First-principles data

[transition-state theory on r2SCAN+rVV10] amorphous SiO2 with 4.1 OH per nm², reaction O-H* + Ru(PhEt)(Et-chd) → O-Ru(PhEt)(Et-chd·H)* (Ru(PhEt)(Et-chd) = (1-ethyl-1,4-cyclohexadiene)(ethylbenzene)ruthenium) at a full inhibitor layer of acetic acid (bound by AcOH + OH* → C2H3O2* + H2O; 3.4 per nm²), less one molecule per cell,, 1.45 nm² cell, gas at 10 Pa (remark: not checked against measurements; a spectator ligand has slipped on or left its metal; an unconfirmed saddle; crowded by its periodic images; one patch of a glass that a learned potential made; the slab has a lower form; with estimated vibrations): Arrhenius activation energy of the reaction from the adsorbed state (250 °C) = 1.76 eV, log10 of the prefactor of the reaction from the adsorbed state in s⁻¹ (250 °C) = 13.0, log10 of the rate constant of the reaction from the adsorbed state in s⁻¹ (250 °C) = -3.9, log10 of the forward rate per site in s⁻¹, ignoring the reverse reaction (250 °C) = -12.3